With r²SCAN, we obtain for RhPdSn (Pnma) an electrons per atom (filled shells, Rh 4d) of 8.5, a band centre from the Fermi level (filled shells, Rh 4d) of -2.32 eV, an electrons per atom (filled shells, Pd 4d) of 9.3, a band centre from the Fermi level (filled shells, Pd 4d) of -3.07 eV, an electrons per atom (filled shells, Sn 5s) of 1.3 and a band centre from the Fermi level (filled shells, Sn 5s) of -8.37 eV. Calculations on Ba2MgNbO6 (Fm-3m) with r²SCAN yield a field gradient Vzz (Ba) of 0.00 ×10²¹ V/m², a field gradient Vzz (Mg) of 0.00 ×10²¹ V/m², a field gradient Vzz (Nb) of 0.00 ×10²¹ V/m², a field gradient Vzz (O) of -2.06 ×10²¹ V/m², a field gradient's asymmetry (O) of 0.00 and a quadrupole coupling size (O) of 1.27 MHz. Calculations on C₂₀H₂₈Ag₂N₄O₁₀S₂ (P-1) with r2SCAN + SOC yield a valence spin splitting of 0.00 meV, a valence spin splitting coefficient α of 0.00 eV Å, a conduction spin splitting of 0.00 meV and a conduction spin splitting coefficient α of 0.00 eV Å. With r2SCAN+rVV10, we obtain for LaYC (Pmmn) a permittivity at 633 nm (ε1) of 6.5 and a permittivity at 633 nm (ε2) of 12. Calculations on DyCoSn (Pnma) with r²SCAN yield a field gradient Vzz (Co) of 3.83 ×10²¹ V/m², a field gradient's asymmetry (Co) of 0.31, a quadrupole coupling size (Co) of 38.9 MHz, a highest NQR line (Co) of 8.26 MHz, a field gradient Vzz (Sn) of 5.30 ×10²¹ V/m² and a field gradient's asymmetry (Sn) of 0.61. Calculations on Sc₃InO (Pm-3m) with r²SCAN yield a mean Bader basin volume (Sc) of 12.5 Å³, a mean Bader basin volume (In) of 37.4 Å³ and a mean Bader basin volume (O) of 12.3 Å³. Calculations on Fr2KInCl6 (Fm-3m) with HSE06 yield a calculated band gap of 5.13 eV. With HSE06, we obtain for AgMnBrCl6 (C2) a calculated band gap of 1.09 eV. Calculations on CeIBr₃ (C2/m) with r2SCAN+rVV10 yield an energy above hull of 123 meV/atom, a cohesive energy of 3.67 eV/atom, a density of 4.64 g/cm³ and a formation energy with spin-orbit coupling of -1.630 eV/atom. Calculations on CaY2Mg5 (I4/mmm) with r²SCAN yield a mean Bader charge (Ca) of 1.17 e, a mean Bader charge (Y) of 0.92 e and a mean Bader charge (Mg) of -0.60 e. Calculations on Sc₂IrPd (Fm-3m) with r²SCAN yield a volume of 17.1 Å³ per atom. Calculations on K₂Sb₂Se₃S (P1) with r2SCAN+rVV10 yield a gap slope with pressure of -128 meV/GPa, a calculated gap slope with log volume of 2.26 eV, a calculated least direct gap slope with log volume of 2.59 eV and a hydrostatic bulk modulus of 17.7 GPa. With r2SCAN+U, we obtain for CaCo₃O(PO₄)₃ (P2₁/m) an electron mass (along b) of 6.9 m_e. With r²SCAN, we obtain for Ti6CrRu5 (Immm) a mean Bader basin volume (Ti) of 9.4 Å³, a mean Bader basin volume (Cr) of 14.7 Å³ and a mean Bader basin volume (Ru) of 20.3 Å³. Calculations on CsLaCuF₆ (Imma) with r2SCAN+U yield an electrons per atom (filled shells, Cs 5p) of 6.0, a band centre from the valence band top (filled shells, Cs 5p) of -5.54 eV, an electrons per atom (filled shells, La 5d) of 0.9, a band centre from the valence band top (filled shells, La 5d) of -3.44 eV, an electrons per atom (filled shells, La 4f) of 0.2 and a band centre from the valence band top (filled shells, La 4f) of -2.61 eV. Calculations on BiRuTe (P21/c) with r2SCAN + SOC yield a r2SCAN gap with the coupling of 0.41 eV.